{"formula": "Mo2Ir3Ni3", "sg": "P-6m2", "xc": "DFT-HSE06", "near-Fermi-level density of states (DOS, window half-width ≈ 0.2 eV) [states/eV per atom]": 0.437}
{"formula": "orthorhombic Sc2SiSe", "sg": "Cmcm, no. 63", "xc": "SOGGA11", "near-Fermi-level density of states (DOS, window half-width ≈ 0.2 eV) [states/eV per atom]": 0.547}